Computed values

Compound & Symmetry & System & Method & Remark & Result \\
\hline
m-HfO$_{2}$ & - & pair made of hafnium-site titanium and lithium in an interstitial position, spin magnetic moments of 0 and 1 μB in charge states +1 and 0, respectively & HSE06 hybrid DFT & such values missed their lab check & structural relaxation energy of the q = +1 state from the atomic positions of the q = 0 state 1.01 eV; S$_{HR}$ in charge state +1, from the geometry of charge state 0 24; accepting-mode phonon energy ħΩ for charge state +1, along the +1/0 configuration coordinate 36 meV; structural relaxation energy of the q = 0 state from the atomic positions of the q = +1 state 1.12 eV; S$_{HR}$ in charge state 0, from the geometry of charge state +1 27; accepting-mode phonon energy ħΩ for charge state 0, along the +1/0 configuration coordinate 35 meV \\
BN & F-43m, no. 216 & platinum in an interstitial position & r2SCAN meta-GGA & the guest may have taken a host atom's site & QTAIM charge of the Pt atom with the defect in the +1 charge state -0.95 e; QTAIM charge of the Pt atom with the defect in the 0 charge state -1.09 e; QTAIM charge of the Pt atom with the defect in the -1 charge state 0.42 e \\
bare Ge(100) in the p(2×2) buckled-dimer reconstruction & - & intact adsorbed SiMe3(NHSiMe3), areal coverage of 0.78 per square nanometer & r2SCAN on r2SCAN+rVV10 geometries & - & ΔVL on adsorption with respect to the adsorbate-free substrate -1.11 eV \\
Mo diffusion along the Σ5 (210)[001] symmetric tilt grain boundary in fcc Ir & - & - & DFT (PBEsol) & the same calculation in r2SCAN missed its lab check & activation energy Q for diffusion parallel to [001], incl. any defect formation 3.10 eV; activation energy Q for diffusion parallel to [1-20], incl. any defect formation 3.43 eV; activation energy difference relative to bulk diffusion, along the easiest direction -1.86 eV; ΔQ + E$_{seg}$ for the direction of lowest activation energy, with ΔQ = Q$_{gb}$ − Q$_{bulk}$ -1.95 eV \\
monoclinic ZrO$_{2}$ & P2$_{1}$/c, no. 14 & pair made of zirconium-site tantalum and an oxygen vacancy, most favourable atomic arrangement for each defect charge & DD-r2SCAN & not checked against measurements & (0/-) level relative to the valence band maximum 5.38 eV; ∂(ε(0/-1) − E$_{VBM}$)/∂P 5 meV/GPa; pressure coefficient of the depth of the (0/-1) charge transition level below the conduction band edge -3 meV/GPa \\
elementary step Ti(N(CH$_{3}$)$_{2}$)4* → Ti(N(CH$_{3}$)$_{2}$)3* + N(CH$_{3}$)$_{2}$* on an H-precovered (13.2 nm⁻²) Si-terminated C54-TiSi$_{2}$(111) slab & - & supercell area of 1.82 nm² & optB88-vdW//rev-vdW-DF2 & the same calculation in rev-vdW-DF2 missed its lab check on clean surfaces' barriers; the layer has a lower arrangement that the search missed; the surface itself rearranges; counts from the reactant's rearranged layer; the top may be too high, as its layer is in a higher form than the reactant's; the search may have missed a lower arrangement of the layer; may include a further rebuilding of the surface & change in apparent activation energy relative to the clean surface, both measured from the gas phase 1.49 eV \\
zinc-blende GaAs & F-43m, no. 216 & pair made of antisite gallium on the arsenic sublattice and arsenic-site tellurium, charge 0, spin 1/2, about Cs symmetry, nucleus: As with 4 Ga at 2.45 to 2.46 Å, 4.1 Å from the atom with the most spin, mean of 2 alike & DD-PBE0 on HSE06 geometries & the isotropic part lacks core polarization & ⁷⁵As isotropic hyperfine coupling constant a$_{iso}$ 20.8 MHz; ⁷⁵As dipolar hyperfine coupling A$_{dip}$ (A∥ = A$_{iso}$ + 2A_dip) 13.9 MHz \\
the reaction Zr(CH3)I3* → ZrI3* + CH3* on Al-terminated D023-ZrAl3(110) & - & - & r2SCAN+rVV10//rev-vdW-DF2 & the same calculation in rev-vdW-DF2 missed its lab check & activation barrier relative to the adsorbed reactant 0.74 eV \\
rock salt Zn0.67Mg0.33O with S on 2.08% of the anion sites & - & stress-free, one quasi-random Zn32Mg16O47S cell & r2SCAN+rVV10 & this method missed its lab check & total energy difference with respect to the wurtzite phase 41.4 meV per formula unit \\
polar orthorhombic (Pca21) HfO2 with Sc on 6.25% of the cation sites and compensating vacancies on 1.56% of the O sites & - & (001) film at -1% biaxial strain, one quasi-random Hf30Sc2O63 cell, uniform polarization reversal through the tetragonal structure & DFT (PBEsol) & not checked against measurements & activation barrier for ferroelectric switching 63.3 meV per formula unit; total energy change on polarization reversal with the dopant configuration frozen 5.6 meV per formula unit; spontaneous polarization P$_{s}$ (half the switched charge along c) 53.5 μC/cm2 \\
the reaction MoF* → Mo* + F* on Si-terminated Mo3Si(110) precovered with 14.8 Si per nm² & - & 1.35 nm² cell & optB88-vdW//rev-vdW-DF2 & the same calculation in rev-vdW-DF2 missed its lab check on clean surfaces' barriers; the surface itself rearranges; the layer rearranges into a higher form than its reference, and a lower one may exist; an adsorbed state may be short-lived; the layer has a lower arrangement that the search missed; the barrier may be too high, as the path starts above the reactants' lowest state; the saddle has no imaginary mode on a rigid slab; a lower path, on which other bonds change too, may exist & activation barrier for the back reaction starting from separately adsorbed products 0.97 eV \\
wurtzite AlN & P63mc & C on N's site next to Sc on Al's site, in its lowest form at each charge & HSE06 hybrid DFT & a doubtful electronic state; not checked against measurements & formation energy relative to the unstrained crystal at -1.5% hydrostatic volume strain, charge +3, Fermi energy at the valence band edge 292 meV; formation energy relative to the unstrained crystal at +1.5% hydrostatic volume strain, charge +3, Fermi energy at the valence band edge -295 meV; formation enthalpy change of the defect in charge state +3 with -2% equibiaxial strain in the (001) plane, Fermi energy at the valence-band edge 236 meV; formation enthalpy change of the defect in charge state +3 with +2% equibiaxial strain in the (001) plane, Fermi energy at the valence-band edge -318 meV; strain-induced shift in formation energy for the lowest-energy defect orientation, uniaxial stress along [100], -1% strain, q = +3, E$_{F}$ = E$_{VBM}$ -19 meV; strain-induced shift in formation energy for the lowest-energy defect orientation, uniaxial stress along [100], +1% strain, q = +3, E$_{F}$ = E$_{VBM}$ -75 meV \\